Calculated properties

Calculations on Ir1 Sc4 (P-1) with vdW-DF3-opt1 yield a N(E) within ~0.4 eV of EF of 1.115 states/eV per atom.

With rVV10, we obtain for zirconium ditelluride (R-3m) (-1% biaxial strain in the (0001) plane) (remark: without LO-TO splitting) a highest Γ-point phonon frequency of 203 cm^-1.

With HSE06, we obtain for Ru1 Ti2 (P-3m1) (remark: doubtful: it includes the strain energy of another functional's geometry) an E_f of -0.64 eV atom⁻¹.

With PET-MAD-S 1.6 (machine-learned potential), we obtain for Ge1 Ti2 (P4/nmm) (remark: without LO-TO splitting) a highest Γ-point phonon frequency of 355 cm^-1.

With LDA, we obtain for Rh1 Sb1 Se1 (P213) (at 10 GPa) a computed direct band gap of 1.113 eV.

With PET-OMAD-S (machine-learned potential), we obtain for Al2 In1 Ti3 (P4/mmm) (remark: without LO-TO splitting) a highest Γ-point phonon frequency of 315 cm^-1.

With MACE-MPA-0 (machine-learned potential), we obtain for BeHgCdTe3 (Imm2) a lowest ω_opt(Γ) (< 0 if imaginary) of 26.81 cm^-1.

Calculations on Cs4 Li2 Na2 Se1 Te3 (Fmm2) with PBEsol yield a static relative permittivity of 10.5.

With r2SCAN, we obtain for Al1 Cu2 Ga3 O8 (R-3m) (remark: doubtful: the cells may differ in a second way, such as a distortion that only some of them made, so their differences needn't come from the stated change) a calculated density of 5.777 g/cm³.

With vdW-DF2, we obtain for S1 Se1 Sn4 Te4 (P2/m) a Hill-averaged Poisson ratio of 0.415.

Calculations on Ir1 Ta1 (Pnma) with HISS (remark: doubtful: it includes the strain energy of another functional's geometry) yield a structural energy difference relative to the P4/mmm form of -28.91 meV per atom.

Calculations on Zr2ZnIn (Cmmm) with revTPSS yield a N(E) within ~0.2 eV of EF of 0.719 states/eV per atom and a mean Fermi speed of 3.487 10⁵ m/s.

Calculations on Br2 Cs3 N6 Rb1 (P4) with PBEsol (remark: doubtful) yield a hole effective mass (harmonic mean over directions) of 2.996 m₀.

With r2SCAN, we obtain for Hg1 Mg2 Se3 Te1 Zn1 (Pmm2) a calculated density of 5.079 g/cm³, a mean nearest-neighbor separation of 2.553 Å, a unit cell dimension a of 4.304 Å, a length of lattice vector b of 8.550 Å, a cell parameter along the c axis of 6.033 Å and a Te–neighbour distance averaged over the 4 closest atoms of 2.703 Å.

With r2SCAN, we obtain for O4 V1 Zr1 (Pc) a unit cell dimension a of 4.882 Å, a length of lattice vector b of 4.945 Å, a cell parameter along the c axis of 5.358 Å, a calculated density of 5.322 g/cm³, a mean nearest-neighbor separation of 1.893 Å and a cell angle beta (conventional cell) of 95.95 °.

Calculations on ordered Ge0.25Si0.75 (R-3) (+1% uniaxial strain along [0001]) with GFN1-xTB (tight binding) yield a cell volume per atom of 20.9 Å³/atom.